Relaxed structures from a DFT study of F on S's site next to Re on Mo's site in MoS2 (P63/mmc); 2H polytype, at the measured lattice

They can include metastable forms, forms that only their symmetry keeps from distorting, and reference structures, such as a clean host or a free molecule. Many lattices were held, and may come from another functional. Learned potentials proposed many of the starting structures, and made any amorphous part.

A supercell with the defect (1 F, 39 Mo, 1 Re and 79 S atoms), relaxed in r2SCAN:
120
Lattice="12.676 0 0 1.5845 -2.7444 -12.324 1.5845 13.7222 0" pbc="T T T"
S 3.164 -1.822 -10.833
S 6.341 -1.822 -10.834
S 9.506 -1.81 -10.821
S 12.676 -1.81 -10.819
S 4.752 0.926 -10.81
S 7.924 0.929 -10.807
S 11.093 0.922 -10.798
S 14.257 0.929 -10.802
S 3.158 3.674 -10.791
S 6.338 3.666 -10.797
S 9.518 3.672 -10.789
S 12.675 3.669 -10.765
S 4.735 6.403 -10.799
S 7.94 6.403 -10.799
S 3.123 9.128 -10.832
S 6.337 9.143 -10.834
S 9.552 9.128 -10.833
S 11.176 6.46 -10.722
S 14.176 6.46 -10.721
F 12.675 9.607 -10.723
Mo 1.585 -0.914 -9.265
Mo 4.753 -0.918 -9.272
Mo 7.921 -0.913 -9.268
Mo 11.09 -0.917 -9.253
Mo 6.337 7.323 -9.265
Mo 4.738 10.066 -9.292
Mo 7.937 10.066 -9.293
Mo 11.138 10.066 -9.307
Mo 14.212 10.066 -9.307
Mo 3.169 1.83 -9.246
Mo 6.337 1.831 -9.25
Mo 9.506 1.83 -9.242
Mo 12.675 1.824 -9.232
Mo 4.751 4.576 -9.241
Mo 7.924 4.576 -9.24
Mo 11.082 4.569 -9.204
Mo 14.269 4.569 -9.205
Mo 3.152 7.321 -9.239
Mo 9.523 7.321 -9.239
Re 12.675 7.197 -9.036
S 1.589 0.899 -7.691
S 4.755 0.9 -7.702
S 7.918 0.903 -7.697
S 11.086 0.901 -7.685
S 3.186 3.643 -7.675
S 9.489 3.645 -7.673
S 12.676 3.639 -7.662
S 6.337 3.659 -7.689
S 4.759 6.42 -7.698
S 7.916 6.421 -7.698
S 12.675 9.114 -7.743
S 3.137 9.188 -7.735
S 6.338 9.165 -7.734
S 9.537 9.188 -7.735
S 4.754 11.88 -7.721
S 7.921 11.881 -7.722
S 11.085 11.857 -7.72
S 14.264 11.856 -7.72
S 11.032 6.369 -7.615
S 14.318 6.368 -7.615
S 1.584 -0.916 -4.637
S 4.754 -0.916 -4.637
S 7.922 -0.915 -4.64
S 11.093 -0.915 -4.639
S 3.169 1.83 -4.636
S 6.338 1.83 -4.636
S 9.507 1.83 -4.635
S 12.676 1.829 -4.634
S 1.584 4.573 -4.631
S 4.754 4.576 -4.633
S 7.923 4.576 -4.633
S 11.092 4.573 -4.631
S 3.17 7.32 -4.632
S 6.338 7.319 -4.634
S 9.507 7.32 -4.632
S 12.676 7.319 -4.633
S 4.753 10.061 -4.635
S 7.924 10.061 -4.636
S 11.093 10.06 -4.637
S 14.259 10.061 -4.634
Mo 1.584 0.914 -3.081
Mo 4.754 0.914 -3.082
Mo 7.923 0.913 -3.083
Mo 11.091 0.913 -3.081
Mo 3.169 3.659 -3.079
Mo 6.338 3.66 -3.08
Mo 9.507 3.659 -3.079
Mo 12.676 3.658 -3.077
Mo 1.584 6.405 -3.078
Mo 4.754 6.405 -3.078
Mo 7.923 6.405 -3.078
Mo 11.091 6.404 -3.078
Mo 3.168 9.149 -3.078
Mo 6.339 9.149 -3.079
Mo 12.674 9.149 -3.078
Mo 9.509 9.15 -3.078
Mo 4.754 11.892 -3.082
Mo 7.925 11.892 -3.082
Mo 11.092 11.893 -3.086
Mo 14.259 11.892 -3.082
S 3.17 1.829 -1.527
S 6.339 1.829 -1.528
S 9.507 1.828 -1.527
S 12.675 1.827 -1.526
S 1.584 4.574 -1.524
S 4.754 4.575 -1.525
S 7.923 4.575 -1.524
S 11.091 4.574 -1.523
S 3.169 7.32 -1.523
S 6.339 7.32 -1.524
S 9.508 7.321 -1.522
S 12.675 7.32 -1.522
S 1.582 10.064 -1.524
S 4.754 10.064 -1.526
S 7.925 10.064 -1.525
S 11.092 10.07 -1.522
S 3.168 12.806 -1.528
S 6.34 12.807 -1.529
S 9.511 12.806 -1.528
S 12.672 12.805 -1.527
